Within DFT-HSE06, the F_O defect in a-Ga-Zn-O (Ga/Zn = 1/1) (at an O position whose bonds measured 1.83 and 1.84 Å to Ga and 1.98 Å to Zn before the defect was introduced) (remark: a learned potential made the glass; not checked against measurements; one site in one model; one of its charges may have a lower form; includes a lasting rearrangement of the glass) is found to have a (−/+) level's depth below the conduction band minimum of -0.15 eV. diffusion of the interstitial F along the coincidence interface of C54 TiSi2(001) with Si-terminated 3C-SiC(111) (surface cells 3:7, twist θ = 10.7°, ε(SiC) = 1.6% and 1%, a < b < c) was studied in RPBE (remark: the same calculation in r2SCAN missed its lab check; an idealized interface; some host atoms leave their sites in the lowest form), where its defect formation energy at the boundary minus that of the same defect in bulk TiSi2 equals -2.09 eV. An O atom (bonded to 3 In and 1 Zn; 3.65 Å from the defect) at interstitial H (charge -1; as H on metal; nearest metals Zn at 1.7 Å, Zn at 1.9 Å, In at 2.3 Å, Ga at 2.4 Å and Zn at 3.1 Å) in amorphous In-Ga-Zn-O (In:Ga:Zn = 5:1:3) was studied in DFT-r2SCAN (remark: not checked against measurements; a learned potential made the glass; usually not the lowest form at this charge; without the cell's charged background, about 0.2 eV higher per unit of positive charge; with the core hole its sign may differ), where its O 1s XPS binding energy shift (initial-state approximation) referenced to the mean of all O sites in the defect-free film equals -0.11 eV and its initial-state contribution to the O 1s binding energy shift, referenced to the same atom with no defect present equals 0.00 eV. Within RPBE//r2SCAN+rVV10, the etch step (*Si)(*SiH)Si(OH)2 + H2O(g) → (*Si)Si(OH)3 + *SiH2 (H2O breaking the Si-Si chain bond; once the site has reacted with 1 H2O) on hydrogen-terminated silicon (110) with one Si-H bond per top-layer atom (simulation cell of 1.25 nm²) (remark: r2SCAN+rVV10 missed its lab check on barriers) is found to have a ΔE‡ relative to the adsorbed reactants of 1.89 eV, a transition state energy ETS referenced to the free reactants of 1.69 eV and a back-reaction barrier of 1.25 eV. Within r2SCAN on r2SCAN+rVV10 geometries, one HF molecule in amorphous As2Se3 (at one cell's lowest site, centred 2.96 Å from the nearest atom of the undisturbed glass, closest contact H to Se 2.20 Å) (remark: not checked against measurements; a learned potential made the glass) is found to have a solution energy (relative to the free gas, negative if bound) of -0.43 eV. The ligand transfer O* + WOF4 → O-WOF3* + F*, which hands F to a top Mg atom (originally bonded to 5 O) on clean MgO(100) (surface area of 1.41 nm² per cell) was studied in r2SCAN+rVV10, where its ZPE contribution to the adsorption energy of the unreacted adsorbed state equals 0.03 eV and its ΔE_ZPE for the reaction, from isolated reactants to product equals 0.02 eV. Within harmonic transition-state theory on rev-vdW-DF2, MoO2Br(ads) → MoO2(ads) + Br(ads) on tetragonal MoSi2(110) (Mo/Si termination) (remark: this method missed its lab check on barriers; no saddle, and the path may rise further) is found to have a decadic logarithm of the forward rate coefficient in s⁻¹ at 200 °C of 10.6, a decadic logarithm of the forward rate coefficient in s⁻¹ at 300 °C of 10.9, a decadic logarithm of the forward rate coefficient in s⁻¹ at 400 °C of 11.1 and a log10 of the reverse reaction rate per site in s⁻¹ at unit coverages and 300 °C of 11.3. Within ωB97M-V/SMD//B3LYP-D4, the transition state in the aqueous cleavage of the Hf-N bond of Hf(OH)3-NHHf(OH)3 (a cluster model of the oxidised surface of a nitride of Hf) by acid hydrolysis with H3O⁺ (3 further explicit waters, etchant at 1 mol/L, hydrolysis; at this point: Hf-N breaks) (remark: the vibrations don't confirm a saddle) is found to have a Hf-N Wiberg bond order (bond to the leaving group) of 0.04, an IAO charge on the central Hf atom of 1.80 e and an IAO charge on the leaving N of -0.96 e. O_As near the interface of Al2O3 on In0.5Ga0.5As(001) with As termination (7.3 Å into the In0.5Ga0.5As from interface 1, the upper As-terminated (001) face of In0.5Ga0.5As against Al2O3, at a site bonded to 2 Ga + 2 In, Fermi level at the VBM of In0.5Ga0.5As, against O2 molecules and grey As) was studied in HISS (remark: one site in one model; not checked against measurements), where its ΔHf (q = +1) equals -0.89 eV, its ΔHf (q = 0) equals 0.17 eV and its ΔHf (q = -1) equals 0.76 eV. Tungsten on the zirconium site in monoclinic O2Zr (q = +1, S = 1/2, approximately C1 symmetry) was studied in DFT-HSE06, where its sum of O atomic spin populations equals 0.20 electrons, its sum of W atomic spin populations equals 0.76 electrons and its sum of Zr atomic spin populations equals 0.04 electrons. Y on Si's site in zinc-blende SiGe (space group F-43m) (an ordered alloy, charge 0, spin 1/2, about Cs symmetry, nucleus: Y with 4 Ge at 2.73 to 2.82 Å and 1 Si at 3.33 Å, part of the defect, 2.82 Å from the atom with the most spin) was studied in DFT-HSE06 (remark: sensitive to the k-mesh; rough, as it's sensitive to the k-mesh; the isotropic part lacks core polarization), where its A_iso(⁸⁹Y) equals -4.02 MHz and its anisotropic ⁸⁹Y hyperfine parameter b (A∥ = a + 2b) equals -6.14 MHz. Ca,Ta-codoped polar orthorhombic ZrO2 (Pca2₁) with 6.25% Ca and 12.5% Ta on the cation sites (stress-free, Zr26Ta4Ca2O64 SQS supercell, one configuration) was studied in r2SCAN+rVV10 (remark: not checked against measurements), where its unit-cell parameter a equals 5.265 angstrom, its unit-cell parameter b equals 5.051 angstrom and its unit-cell dimension along the c axis equals 5.094 angstrom. Within DFT-HSE06, hafnium on the silicon site complexed with boron on the silicon site in β-N4Si3 (charge 0, spin 1/2, about Cs symmetry, nucleus: B with 4 N at 1.56 to 1.69 Å, part of the defect, 1.59 Å from the atom with the most spin) is found to have a CQ(¹¹B) of -0.84 MHz, an asymmetry parameter η of 0.41, an integrated spin magnetization in the atom's Voronoi volume of -0.011 electrons, a Ns↑ − Ns↓ in the atom's PAW sphere of -0.004 electrons and a Np↑ − Np↓ in the atom's PAW sphere of -0.013 electrons. Strontium on the germanium site in cristobalite-like GeSe2 (space group #122) (μi = μi(pure element) for every species) was studied in r2SCAN+rVV10 with HSE06 band edges (remark: not converged with the cell's size; not checked against measurements), where its formation energy for EF in the middle of the band gap equals -1.42 eV and its favoured charge state with the Fermi energy at the middle of the band gap equals 0.00 e. the reactant complex of the gas-phase ligand exchange Ru(acac)2(CO)2 + Al(CH3)3 → Ru(acac)(CH3)(CO)2 + Al(acac)(CH3)2 (singlet; acac: acetylacetonate) was studied in ωB97M-V//ωB97X-D3(BJ) (remark: not checked against measurements), where its enthalpy minus the summed enthalpies of the isolated reactants, all at 298 K equals -79.6 kJ/mol. Within HSE06 ΔSCF on r2SCAN geometries, F on O's site next to Sc on Hf's site in monoclinic HfO2 (space group P21/c) (charge 0, on the O site with 3 Hf at 2.04 to 2.14 Å, atom: Sc with 6 O at 2.05 to 2.31 Å and 1 F at 2.19 Å, part of the defect) (remark: such values missed their lab check, which had only other elements) is found to have a Sc 2p XPS chemical shift vs. Sc on the Hf site (q = -1) of 0.54 eV. Rh on C's site in ZrC (space group Fm-3m) (rich limits set by the pure elements or spontaneous vacancies, ignoring other compounds) was studied in PBEsol on r2SCAN geometries (remark: not checked against measurements), where its dissolution energy of Rh from bulk Rh (Zr-rich) equals 3.46 eV and its dissolution energy of Rh from bulk Rh (C-rich) equals 4.42 eV. H interstitial in amorphous In-W-Zn-O (In:W:Zn = 3:1:2) (mean over sites, EF = Ec, versus ½H2) was studied in HSE06 (relaxed in HSE06) (remark: a learned potential made the glass; not checked against measurements; single trapped electrons weren't searched, and may be lower in hybrids), where its charged-state formation energy (q = +1) equals -0.34 eV, its charged-state formation energy (q = -1) equals -0.34 eV and its formation energy in charge state -1 (hydride configurations only for charge -1) equals 0.29 eV. Within G0W0@ωB97X-D3(BJ)//ωB97X-D3(BJ), gaseous Cu(acac)(OH2) (name: (acetylacetonato)(aqua)copper) (remark: not checked against measurements) is found to have an electron binding energy of occupied level 19, numbered downward from the highest with degenerate levels taken together of 20.0 eV, an electron binding energy of occupied level 20, numbered downward from the highest with degenerate levels taken together of 22.1 eV, an electron binding energy of occupied level 21, numbered downward from the highest with degenerate levels taken together of 23.5 eV, an electron binding energy of occupied level 22, numbered downward from the highest with degenerate levels taken together of 24.2 eV, an electron binding energy of occupied level 23, numbered downward from the highest with degenerate levels taken together of 30.9 eV and an electron binding energy of occupied level 24, numbered downward from the highest with degenerate levels taken together of 33.6 eV. A vacant oxygen site complexed with magnesium on the silicon site in low quartz (O2Si) (spin state with total moment 1 μB for defect charge -1 and 0 μB for defect charge -2, metastable form of the defect at charge -2) was studied in HSE06 + one-dimensional multiphonon theory (remark: the repulsion is overstated; depends on where the coupling is taken; such values missed their lab check badly, and real capture can be far faster), where its direct MPE electron capture cross section at 300 K (initial charge -1) equals 6.7e-19 cm², its direct MPE electron capture cross section at 150 K (initial charge -1) equals 2.2e-20 cm², its direct MPE electron capture cross section at 450 K (initial charge -1) equals 3.6e-18 cm², its direct multiphonon rate coefficient for electron capture at T = 300 K into the defect with initial charge q = -1 equals 1.1e-11 cm³/s and its activation energy of the electron capture cross-section near 300 K, charge state -1 equals 0.12 eV. Within ωB97M-V/SMD//B3LYP-D4, the aqueous cleavage of the Zr-O bond of Zr(OH)3-OZr(OH)3 (a cluster model of ZrO2) by HO2⁻ (keeping its O-O bond) (3 further explicit waters, etchant at 1 mol/L, an alternative to the lowest path found, a path on which the metal first binds the new group) (remark: this method missed its lab check; the metal has fewer neighbors than in many solids, so may react far more easily than its film; the metal may hold too few waters; ωB97M-V's barriers on metals are below measured ones; forms with a further bridge, which can be much lower, were left out) is found to have a ΔG‡ at 25 °C (maximum rise in G from the reactants or any prior minimum) of 42.8 kJ/mol. Within DFT-HSE06, near-interface N_O plus H in an a-SiO2/a-InGaZnO4 stack (1.3 angstroms inside the InGaZnO4 (amorphous) from interface 1) (remark: one site in one model; one charge is only metastable; the glass itself may hold the carrier; the passivant doesn't stay bonded at the defect; includes a wider rearrangement of the stack; an unsure charge correction; this method missed its lab check) is found to have a +5/+4 CTL referenced to the VBM of amorphous InGaZnO4 of 3.08 eV and a +4/+3 CTL referenced to the VBM of amorphous InGaZnO4 of 2.67 eV. near-interface N vacancy in Si3N4/GaN(1-100) (layer: amorphous Si3N4, distance from interface 2: 4.1 Å, bonded atoms: 3 Si) was studied in DFT-HSE06 (remark: one site in one model; this method missed its lab check), where its Hubbard U of the defect level, U_eff, with q = 0 as the middle charge state equals -0.13 eV. The reaction Co(C5H5)(CO)* → Co(C5H5)* + CO* (further dissociation; following CoCp(CO)2 → Co(C5H5)(CO)* + CO*; the grafted Co is bonded to four W of the surface) on bare W(110) facet (A = 1.13 nm² per surface cell) was studied in r2SCAN+rVV10 (remark: not checked against measurements), where its forward activation energy equals 0.44 eV and its reverse barrier height Eb,rev equals 0.00 eV.